{"compound": "tetragonal Li4PdBi5", "space_group": "P4/mmm, No. 123", "method": "r2SCAN+rVV10", "spin polarisation of the current, negative for the minority spin [%]": 0.0, "root-mean-square Fermi velocity [10⁵ m/s]": 11.11, "lowest plasma frequency of any direction [eV]": 2.65, "resistivity times mean free path [10⁻¹⁶ Ω m²]": 12.8, "resistivity times mean free path, along the best axis [10⁻¹⁶ Ω m²]": 9.4, "resistivity times mean free path, along the worst axis [10⁻¹⁶ Ω m²]": 45.6}